triclinic BaB$_2$SiTe$_6$ (space group #1) by hybrid DFT (HSE06) → calculated band gap 2.02 eV
tetragonal FeTaO$_4$ (iron orthotantalate) (space group #119) by r2SCAN0 → calculated band gap 4.72 eV
Rb4Au4Se2TeS (space group Imm2) by revTPSS → calculated band gap 1.92 eV
tetragonal MgZnO$_2$ (space group #123) by hybrid DFT (HSE06) → calculated band gap 3.45 eV; vs experiment: Mg0.5Zn0.5O (alloy): band gap 4.5 eV (film)
orthorhombic Ga$_3$AlPAs$_3$ (space group #25), +1% equibiaxial strain in (001) by revM06 → calculated band gap 3.16 eV
zinc-blende AlP (space group F-43m), +3% shear strain between [110] and [001] by WC → calculated band gap 1.32 eV; vs experiment: unstrained AlP (sphalerite, F-43m): band gap 2.5 eV (298 K)
cubic Zr$_6$InZn (space group #200) by rev-vdW-DF2 → calculated band gap 0.00 eV
monoclinic Al$_2$HfO$_5$ (space group #15) by PBE0+SOC → calculated band gap 6.51 eV
tetragonal Hf$_3$TiC$_2$N$_2$ (space group #123) by PBEsol+DMFT → calculated band gap 0.00 eV
tetragonal Co$_2$HfGa (space group #123), -1.5% equibiaxial strain in (001) by WC → calculated band gap 0.00 eV
tetragonal MnCo$_2$Ga$_3$ (space group #123), (110) plane strained biaxially by -3.6%, remaining dimensions unchanged by r2SCAN+rVV10 → calculated band gap 0.00 eV
tetragonal InBN$_2$ (space group #115) by MS-B86bl → calculated band gap 0.83 eV
trigonal InGa$_2$AlSb$_4$ (space group #156) by DFT (LDA) → calculated band gap 0.00 eV
orthorhombic GdScO$_3$ (gadolinium scandium oxide) (space group #62) by B1WC → calculated band gap 5.73 eV
rutile GeO2 (space group P42/mnm) by DFT-PBEsol → calculated band gap 1.56 eV; vs experiment: band gap 4.68 eV (rutile)
rhombohedral Ga$_2$Sc$_2$AlN$_5$ (space group #160), P = 3 GPa by hybrid DFT (HSE06) → calculated band gap 1.84 eV